First-principles data

When the reaction Ru(dmbd)(CO)* → Ru(CO)* + dmbd* on Ru(10-15) (dmbd: 2,3-dimethylbutadiene) is calculated with rev-vdW-DF2 (remark: this method puts whole depositions too far uphill), the reaction energy for separately adsorbed reactants and products is -0.27 eV.